DFT results

Task: estimate the GGA-PBEsol result for HfZr2TiO8 (Pm) (+2.4% biaxial strain in the (001) plane).
Answer: unit cell dimension a 5.462 Å, unit-cell edge length b 3.490 Å, lattice parameter c 7.458 Å, calculated density 6.496 g/cm³, mean NN distance 2.016 Å and d_min(Zr–first shell) 2.048 Å

Q: What does GGA-PBEsol give for Ni3In2PBr (No. 160) ((0001)-plane biaxial strain: -2%)?
A: The unit cell dimension a is 5.254 Å, the lattice parameter c is 14.00 Å, the calculated density is 7.692 g/cm³, the mean NN distance is 2.325 Å, the d_min(Br–first shell) is 2.361 Å and the maximum distance from Br to its first-shell neighbors is 2.361 Å.

As measured, unstrained CrFeO3 (R-3c) has a density of 5 g/cm³.
Q: What does GGA-PBE give for CrFeO3 (No. 155) ((11-20)-plane biaxial strain: +0.75%)?
A: The unit cell dimension a is 5.040 Å, the lattice parameter c is 13.77 Å, the calculated density is 5.163 g/cm³, the mean NN distance is 1.955 Å, the d_min(Cr–first shell) is 1.949 Å and the maximum distance from Cr to its first-shell neighbors is 2.041 Å.

Task: estimate the PBE+U result for CaV4O7 (No. 15).
Answer: unit cell dimension a 14.28 Å, unit-cell edge length b 9.750 Å, lattice parameter c 5.618 Å and lattice angle β of the conventional cell 110.6 deg